r2SCAN+rVV10 predicts that the (101) surface of AlAgGeSe₄ in I4̄ has a surface energy σ of 0.59 J/m2.
DFT-PBE gives the (210) surface of sphalerite-type cadmium telluride (differently terminated) a surface energy σ of 0.37 J/m2.